DFT results

DFT-r2SCAN gives the (100) surface of Ru4Pt3 (space group Pnma) a F adsorption energy (r2SCAN) of 0.94 eV.
DFT-r2SCAN predicts that Be₂CaN₂(103) (space group I4/mcm, No. 140) has a surface energy per unit area of 1.26 J m-2.
BEEF-vdW against the same mixture predicts that Nd₃Pt₂ (space group R-3, No. 148) (compare: mixture) has a reaction energy for formation from competing phases with the BEEF-vdW functional of 4 meV per atom.
DFT-r2SCAN gives Be2B7N7Te2 (space group P3) a calculated direct gap Eg^dir of 2.87 eV.